When P-6m2 WC(10-10) deposited on Pnma GeSe(100), coincidence cell 2 is calculated with r2SCAN+rVV10 (remark: this method failed a lab check: work of separation), the work of interfacial separation is 1.25 J/m2. When P63/mmc MoTe2(0001) deposited on C2/m ZnV2O6(201) is calculated with r2SCAN+rVV10, the work of interfacial separation is 0.297 J/m2, the minimum interfacial distance is 3.02 Å and the dipole potential step across the interface is -1.24 eV. When an Ir(001)/Hf-terminated orthorhombic perovskite-type SrHfO3(010) stack is calculated with r2SCAN+rVV10 (remark: this method failed a lab check: a work of adhesion's change between two substrates), the work of separation (WoS) is 1.83 J/m2, the adhesion energy Wad (capped at twice the metal's surface energy) is 1.83 J/m2 and the angle of contact is 119 degrees. When Fm-3m Cu(111) deposited on I-4 BAsO4(100) is calculated with r2SCAN+rVV10 (remark: this method failed a lab check: work of separation), the work of interfacial separation is 0.683 J/m2. When Pnma CaZrO3(100) deposited on Fd-3m Ge(110), coincidence cell 3 is calculated with r2SCAN+rVV10, the work of interfacial separation is 1.39 J/m2, the minimum interfacial distance is 1.91 Å and the dipole potential step across the interface is -1.44 eV. When Fm-3m YSe(100) on F-43m InP(110) is calculated with r2SCAN+rVV10 (remark: this method failed a lab check: work of separation), the work of interfacial separation is 1.23 J/m2. We ran r2SCAN+rVV10 on Pm-3m MgAu(110) on R-3c InF3(01-12), fit 2 (remark: this method failed a lab check: work of separation) and found that its work of interfacial separation is 1.54 J/m2. When Fm-3m Pt(100) deposited on P63cm YInO3(10-10) is calculated with r2SCAN+rVV10 (remark: this method failed a lab check: work of separation), the work of interfacial separation is 1.80 J/m2. When Fm-3m Al(111) deposited on P63/mmc Ho(0001) is calculated with r2SCAN+rVV10, the work of interfacial separation is 2.66 J/m2, the minimum interfacial distance is 2.88 Å and the V_CPD is 0.783 eV. When R-3m NaHF2(11-20) deposited on P42/mnm TiO2(100) is calculated with r2SCAN+rVV10, the work of interfacial separation is 0.573 J/m2, the minimum interfacial distance is 2.01 Å and the dipole potential step across the interface is -2.16 eV. We ran r2SCAN+rVV10 on F-43m InP(110) deposited on Pca21 HfO2(110) and found that its work of interfacial separation is 0.879 J/m2, its minimum interfacial distance is 2.19 Å and its dipole potential step across the interface is 1.12 eV. When Fm-3m Pt(111) on P6/mmm NdGa2(0001), fit 2 is calculated with r2SCAN+rVV10, the work of interfacial separation is 4.25 J/m2, the minimum interfacial distance is 2.71 Å and the V_CPD is 2.22 eV. We ran r2SCAN+rVV10 on Fm-3m Co2FeAl(111) on P63/mmc Lu(0001) and found that its work of interfacial separation is 4.26 J/m2, its minimum interfacial distance is 2.34 Å and its V_CPD is 0.498 eV. We ran r2SCAN+rVV10 on P-62m Yb3Si5(10-10) deposited on P213 FeSi(100) (remark: this method failed a lab check: work of separation) and found that its work of interfacial separation is 2.94 J/m2. When Pnma TcP3(100) deposited on P42/mnm SnO2(110) is calculated with r2SCAN+rVV10, the work of interfacial separation is 1.31 J/m2, the minimum interfacial distance is 1.62 Å and the dipole potential step across the interface is -0.832 eV. When P63/mmc Ti2AlN(0001) deposited on C2/c Pd5B2(201) is calculated with r2SCAN+rVV10, the work of interfacial separation is 4.92 J/m2, the minimum interfacial distance is 2.30 Å and the V_CPD is 0.00560 eV.